Task: estimate the r2SCAN ΔSCF on r2SCAN+rVV10 geometries result for a surface Mo atom (bonded to 2 O and 10 Mo, and to N of the adsorbate; 1.0 Å below the adsorbate-free surface's top heavy atom) beside the adsorbed product of the step SiH3(NiPr2) → SiH3* + NiPr2* on Mo(110), with half a layer of O in threefold hollows (2×1) (coverage 0.89 per nm²) (remark: its lab check passed, but had no case like this; the product may have lower forms).
Answer: Mo 3d5/2 binding energy (referenced to the Fermi level, calibrated to one measured line) 228.35 eV, Mo 3d5/2 CLS relative to the substrate component 0.46 eV, Mo 3d5/2 initial-state shift vs. the substrate line 0.53 eV and relaxation contribution to the Mo 3d5/2 chemical shift with respect to the substrate peak -0.07 eV